Formula & Symmetry & Case & Functional & Bulk modulus K [GPa] & lab value \\
\hline
hexagonal lithium barium orthosilicate & #185 & - & r2SCAN & 82 & - \\
rhombohedral magnesium molybdenum nitride (MgMo2N4) & #166 & - & r2SCAN & 291 & - \\
triclinic sodium iron antimonide (NaFe4Sb12) & #1 & - & r2SCAN & 38 & NaFe4Sb12 (filled skutterudite, Im-3): bulk modulus = 85 GPa (compression to 9.5 GPa) \\
TiNi & P31m & - & r2SCAN & 162 & TiNi (phase not stated): bulk modulus = 140 GPa \\
K2Fe2Cl7 & Imma & - & r²SCAN+U+rVV10 & 33 & - \\
hexagonal manganese gallium germanide (Mn6GaGe) & #187 & - & r2SCAN & 68 & - \\
orthorhombic molybdenum iron silicide (MoFeSi) & #62 & - & r2SCAN & 207 & - \\
Li2GeIrO6 & P2/c & - & r2SCAN & 121 & - \\
orthorhombic calcium niobium oxide (CaNb3O6) & #71 & - & r2SCAN & 184 & - \\
rhombohedral silver copper sulfide (AgCu3S8) & #148 & - & r²SCAN+rVV10 & 86 & - \\
orthorhombic cesium lanthanum fluoride (Cs2LaF5) & #62 & - & r2SCAN & 33 & - \\
cubic nickel beryllium silicide (Ni4BeSi7) & #215 & - & r2SCAN & 175 & - \\
tetragonal Mn-Cu compound Mn5Cu3 & #123 & - & r2SCAN & 97 & - \\
high-temperature clinoenstatite (MgSiO3) & C2/c & no spin & r²SCAN+U+rVV10 & 125 & MgSiO3 (clinoenstatite HP-C2/c): bulk modulus = 104 GPa (high-pressure phase) \\
Ca4Cu3TiO9 & Ima2 & - & r²SCAN+U & 114 & - \\
ZrNbMn3Zn & P-3m1 & - & r2SCAN & 102 & - \\
hexagonal vanadium nitride & #194 & - & r2SCAN & 353 & VN (B1, Fm-3m): bulk modulus = 268 GPa (film on MgO substrate, may not reflect bulk value) \\
orthorhombic lanthanum cobalt boride (LaCoB4) & #55 & - & r2SCAN & 173 & - \\
YbPaO3 & Pnma & - & r2SCAN & 135 & - \\
rhombohedral MgTi3C2N2 & #166 & - & r2SCAN & 237 & - \\
monoclinic vanadium pentoxide & #15 & - & r2SCAN & 27 & V2O5 (Pmmn): bulk modulus = 50 GPa \\
CsMn2TlSb2 & P4mm & - & r²SCAN+rVV10 & 25 & - \\
Co3Rh & P63/mmc & - & r2SCAN & 233 & - \\
LiNiO2 & P21/c & - & r²SCAN+U & 136 & - \\